Calculated properties

Compound, Space group, System, Theory, Remark, Result
TiMnPdCd, Pmmm, -1.5% biaxial strain in the (010) plane, DFT (PBEsol), doubtful, distance from Ti to its farthest first-shell neighbor 2.921 angstrom; lattice strain Δd/d0 of the (010) planes 1.597 %
CrTi2HfN4, Cmmm, -, DFT (PBEsol), -, distance from Ti to its farthest first-shell neighbor 2.125 angstrom
Al₂TiO₅ (aluminium titanate), "Pnnm, No. 58", +3% biaxial strain in the (010) plane, HSE06 hybrid DFT, -, distance from Ti to its farthest first-shell neighbor 1.831 angstrom; lattice strain Δd/d0 of the (010) planes -2.367 %
WTi₂IrO₈, "Cmm2, No. 35", at 20 GPa, r2SCAN meta-GGA, -, distance from Ti to its farthest first-shell neighbor 2.007 angstrom; volume strain εV -6.533 %
HfWTi2Si4, Pmm2, at 9 GPa, r2SCAN meta-GGA, -, distance from Ti to its farthest first-shell neighbor 3.002 angstrom; volume strain εV -5.216 %
TiB (titanium monoboride), "Pnma, No. 62", -1.2% biaxial strain in the (010) plane, r2SCAN meta-GGA, -, distance from Ti to its farthest first-shell neighbor 2.507 angstrom; lattice strain Δd/d0 of the (010) planes 0.330 %
TiNb₂, "Cmcm, No. 63", +2% biaxial strain in the (100) plane, r2SCAN meta-GGA, -, distance from Ti to its farthest first-shell neighbor 3.322 angstrom; lattice strain Δd/d0 of the (100) planes -2.283 %
inverse spinel dimagnesium titanate, "Imma, No. 74", +3% biaxial strain in the (001) plane, DFT (PBEsol), -, distance from Ti to its farthest first-shell neighbor 2.027 angstrom; lattice strain Δd/d0 of the (001) planes -3.598 %
TiPdGe, "Pnma, No. 62", -, r2SCAN meta-GGA, -, distance from Ti to its farthest first-shell neighbor 3.397 angstrom
Ti₂ZnGa₃, "Cmmm, No. 65", -0.5% uniaxial strain along [100], r2SCAN meta-GGA, -, distance from Ti to its farthest first-shell neighbor 2.920 angstrom; average lateral strain 0.136 %
TiWAl₆, "C2/m, No. 12", -1% uniaxial strain along [100], r2SCAN meta-GGA, -, distance from Ti to its farthest first-shell neighbor 2.827 angstrom; average lateral strain 0.181 %
ZrTiS₄, "P2/m, No. 10", -3% biaxial strain in the (100) plane, HSE06+D3, -, distance from Ti to its farthest first-shell neighbor 2.413 angstrom; lattice strain Δd/d0 of the (100) planes 0.980 %
TiIrSi, Pnma, -0.5% uniaxial strain along [001], r2SCAN meta-GGA, -, distance from Ti to its farthest first-shell neighbor 2.920 angstrom; average lateral strain 0.166 %
Zr₃TiSe₈, "Cmmm, No. 65", -1.5% uniaxial strain along [010], HSE06 hybrid DFT, -, distance from Ti to its farthest first-shell neighbor 2.627 angstrom; average lateral strain 0.288 %
Hf₂ZrTiO₈, "Pm, No. 6", +3% uniaxial strain along [001], DFT (PBEsol), -, distance from Ti to its farthest first-shell neighbor 2.005 angstrom; average lateral strain -1.263 %
TiNi3, Pmmn, -, r2SCAN meta-GGA, -, distance from Ti to its farthest first-shell neighbor 2.586 angstrom